Calculated properties

Task: estimate the HSE06 hybrid DFT result for Li2CeI6 (P-31m).
Answer: calculated band gap 1.81 eV